Calculated properties

With r2SCAN+rVV10, we obtain for a free-standing (111) film of 5 cation layers cut from cubic (Fm-3m) HfO2 (with 2 × (O replaced by 2 F) on each face per 44 Å² cell) (remark: not checked against measurements; the film left that phase as it relaxed, and what it became depends on the search) an excess stress per face along the cell's 7.13 Å edge (positive if tensile) of -1.55 N/m, an excess stress per face perpendicular to the cell's 7.13 Å edge (positive if tensile) of 0.70 N/m and a magnitude of the shear excess stress per face along the cell's 7.13 Å edge of 4.65 N/m.